Simulation summary

cubic Sc2O3 [Ia-3], B on O's site | r2SCAN (remark: this charge state isn't settled) | nearest-neighbour B–O distance, charge state +5: 1.48 Å | off-center distance of the B dopant, charge state +5: 2.52 Å | nearest-neighbour B–O distance, charge state +2: 1.39 Å | off-center distance of the B dopant, charge state +2: 2.13 Å | nearest-neighbour B–O distance, charge state 0: 1.45 Å | off-center distance of the B dopant, charge state 0: 1.39 Å
clean (110) surface of NiAl, S atom (in F3S; bonded to 3 F, and to Ni of the surface) of reacted SF6 (split into F3S (on Ni) and 3 × F (on Al)), adsorbed at a surface density of 1.08 × 10¹⁴ per cm² | RPBE ΔSCF on r2SCAN+rVV10 geometries (remark: its lab check passed, but had no case like this; other products may be lower) | S 2p3/2 XPS peak position on a Fermi-referenced binding-energy scale calibrated with one measured line: 167.23 eV
the gas-phase ion-pair formation e⁻ + CuCp(CNMe) → Cu(CNMe)⁺ + Cp⁻ + e⁻, CNMe: methyl isocyanide | ωB97M-V//ωB97X-D3(BJ) (remark: not checked against measurements) | E_th (thermochemical, 0 K): 7.29 eV
tetragonal tantalum monoarsenide [I41md], freestanding NW (wire axis ∥ [100], D = 0.44 nm), 3-atom TaAs2 repeat unit | r2SCAN (remark: this method missed its lab check on elements' work functions; the relaxation wasn't fully converged; magnetic here, unlike the bulk, perhaps spuriously) | work function: 4.45 eV
clean Mo(110), reaction Hf(NMe2)4 → Hf(NMe2)3* + NMe2* (Hf(NMe2)4 = tetrakis(dimethylamido)hafnium) at a full inhibitor layer of butanal (bound by butanal → C4H7O* + ½ H2; 5.9 per nm²), less one molecule per cell,, lateral cell area 1.54 nm², under 10 Pa of gas | transition-state theory on r2SCAN+rVV10 (remark: not checked against measurements; from a constrained structure, not a true saddle; the final products' energy is unknown; with estimated vibrations) | log10(net TOF / s⁻¹) at 150 °C, without competing reactions: -54.2 | log10(net TOF / s⁻¹) at 250 °C, without competing reactions: -45.0 | log10(net TOF / s⁻¹) at 350 °C, without competing reactions: -38.8
(001) face of silicon (2×1 structure, rest of the surface covered with H), band of the bend of GeH bonded to Ge and two Si (the higher in wavenumber of 2 such; one mode per cell) at the reacting site after the step H2O(g) → OH* + H* (at the two atoms of one dimer (bare Ge and bare Ge)), 2.4 nm² surface cell | rev-vdW-DF2 (remark: the product may have lower forms) | harmonic wavenumber: 542 1/cm
gaseous Fe(C2H4)(CO)4, name: tetracarbonyl(ethylene)iron | ωB97M-V//ωB97X-D3(BJ) | Fe 3d character of the excess-electron orbital in the fragmented anion: 50 % | C 2p character of the excess-electron orbital in the fragmented anion: 26 % | O 2p character of the excess-electron orbital in the fragmented anion: 17 % | root-mean-square radius of the orbital occupied by the excess electron in the dissociated anion: 1.7 Å
gas-phase reaction Mo(CO)5 + C6H5OH → MoH(OC6H5)(CO)5, second reactant: a molecular model of a phenolic hydroxyl; surface modeled: an oxidised carbon mask, or a resist | PBE0-D3(BJ)//ωB97X-D3(BJ) (remark: not checked against measurements) | ΔH‡(298 K) relative to separated reactants on the singlet surface: 89.2 kJ mol⁻¹